{"formula": "SrB₂PbO₆", "sg": "R3̄", "case": "+3% (0001) biaxial strain, out-of-plane dimension fixed", "xc": "PBEsol", "energy relative to the unstrained cell [meV/atom]": 17.35, "mean in-plane stress, positive in tension [GPa]": 7.231}
{"formula": "hexagonal lanthana", "case": "-2% (112̄0) biaxial strain", "xc": "PBEsol", "energy relative to the unstrained cell [meV/atom]": 6.551, "mean in-plane stress, positive in tension [GPa]": -3.195}
{"formula": "NiAgCu₂", "sg": "P2/m", "case": "-1% (100) biaxial strain", "xc": "EAM (force field)", "energy relative to the unstrained cell [meV/atom]": 1.468, "mean in-plane stress, positive in tension [GPa]": -1.817}
{"formula": "Ti₄Mo₃", "sg": "C2/m", "case": "-3% (100) biaxial strain", "xc": "SevenNet-l3i5 (machine-learned potential)", "energy relative to the unstrained cell [meV/atom]": 14.15, "mean in-plane stress, positive in tension [GPa]": -5.129}
{"formula": "θ-Al₂Cu", "case": "-2.4% (100) biaxial strain", "xc": "EAM (force field)", "energy relative to the unstrained cell [meV/atom]": 12.80, "mean in-plane stress, positive in tension [GPa]": -5.804}
{"formula": "rhombohedral bismuth", "sg": "R3̄m", "case": "+1.5% [112̄0] uniaxial strain, lateral dimensions fixed", "xc": "PET-OMat-S (machine-learned potential)", "energy relative to the unstrained cell [meV/atom]": 1.501, "uniaxial stress, positive in tension [GPa]": 0.881}
{"formula": "Ba₄Ta₂O₉", "sg": "P6₃/m", "case": "+2.4% [11̄00] uniaxial strain, lateral dimensions fixed", "xc": "PBEsol", "energy relative to the unstrained cell [meV/atom]": 4.265, "uniaxial stress, positive in tension [GPa]": 3.219}
{"formula": "RuIrO4", "sg": "Cmmm", "case": "+3% uniaxial strain along [010]", "xc": "PET-OMat-S (machine-learned potential)", "energy relative to the unstrained cell [meV/atom]": 11.29, "uniaxial stress, positive in tension [GPa]": 10.88}
{"formula": "InAuAs₂", "sg": "C2/m", "case": "+1.6% (001) biaxial strain, out-of-plane dimension fixed", "xc": "PET-OMat-S (machine-learned potential)", "energy relative to the unstrained cell [meV/atom]": 4.867, "mean in-plane stress, positive in tension [GPa]": 2.009}
{"formula": "SnSi4CGe4", "sg": "I-4m2", "case": "+2.25% shear strain between [110] and [001]", "xc": "MACE-MPA-0 (machine-learned potential)", "energy relative to the unstrained cell [meV/atom]": 0.840, "shear stress [GPa]": 0.594}
{"formula": "C₇H₅NO₅", "sg": "P1̄", "case": "+1.5% (001) biaxial strain, out-of-plane dimension fixed", "xc": "rVV10", "energy relative to the unstrained cell [meV/atom]": 0.579, "mean in-plane stress, positive in tension [GPa]": 0.616}
{"formula": "InGa3Al2As2Sb4", "sg": "P1", "case": "+2% uniaxial strain along [010], other dimensions held", "xc": "PBEsol", "energy relative to the unstrained cell [meV/atom]": 3.294, "uniaxial stress, positive in tension [GPa]": 1.955}
{"formula": "Nb11Ru", "sg": "Immm", "case": "+3% uniaxial strain along [010]", "xc": "MACE-MPA-0 (machine-learned potential)", "energy relative to the unstrained cell [meV/atom]": 11.23, "uniaxial stress, positive in tension [GPa]": 6.655}
{"formula": "TaZn₇", "sg": "Fm3̄m", "case": "-1.5% strain applied along the [111] axis", "xc": "OFR2", "remark": "doubtful", "energy relative to the unstrained cell [meV/atom]": 2.078}
{"formula": "lithium nitride", "sg": "P6/mmm", "case": "-2% (0001) biaxial strain", "xc": "r2SCAN", "energy relative to the unstrained cell [meV/atom]": 4.750, "mean in-plane stress, positive in tension [GPa]": -3.647}
{"formula": "carbon dioxide-III", "case": "+2.25% (010) biaxial strain, out-of-plane dimension fixed", "xc": "rVV10", "energy relative to the unstrained cell [meV/atom]": 0.935, "mean in-plane stress, positive in tension [GPa]": 0.442}
{"formula": "Mo₂GaC", "sg": "P6̄m2", "case": "sheared by +1.5% between the [11̄00] and [112̄0] axes", "xc": "CHGNet 0.3.0 (machine-learned potential)", "energy relative to the unstrained cell [meV/atom]": 0.176, "shear stress [GPa]": 0.384}
{"formula": "tantalum diarsenide", "sg": "C2/m", "case": "-3% strain applied along the [010] axis", "xc": "PET-OMAD-S (machine-learned potential)", "energy relative to the unstrained cell [meV/atom]": 7.442, "uniaxial stress, positive in tension [GPa]": -4.551}
{"formula": "LaSO", "sg": "Cmce", "case": "-3.6% biaxial strain in the (010) plane, other dimensions held", "xc": "r2SCAN", "energy relative to the unstrained cell [meV/atom]": 37.65, "mean in-plane stress, positive in tension [GPa]": -9.112}
{"formula": "SrLaAgSe₃", "sg": "C2/m", "case": "+1.5% (010) biaxial strain", "xc": "PET-OMAD-S (machine-learned potential)", "energy relative to the unstrained cell [meV/atom]": 2.214, "mean in-plane stress, positive in tension [GPa]": 0.867}
{"formula": "Fe₂Ni₇", "sg": "P6̄2m", "case": "+1.2% (101̄0) biaxial strain", "xc": "PET-OMat-S (machine-learned potential)", "energy relative to the unstrained cell [meV/atom]": 3.059, "mean in-plane stress, positive in tension [GPa]": 3.625}
{"formula": "CaCdPH", "sg": "P6₃mc", "case": "+2% (0001) biaxial strain, out-of-plane dimension fixed", "xc": "r2SCAN", "energy relative to the unstrained cell [meV/atom]": 6.431, "mean in-plane stress, positive in tension [GPa]": 2.705}
{"formula": "Ta4AlW5", "sg": "P4/mmm", "case": "-1.2% biaxial strain in the (100) plane", "xc": "MACE-MPA-0 (machine-learned potential)", "energy relative to the unstrained cell [meV/atom]": 6.480, "mean in-plane stress, positive in tension [GPa]": -5.269}
{"formula": "HfPd₂In", "sg": "P4/mmm", "case": "-0.75% strain applied along the [100] axis", "xc": "PET-OMat-S (machine-learned potential)", "energy relative to the unstrained cell [meV/atom]": 0.168, "uniaxial stress, positive in tension [GPa]": -0.425}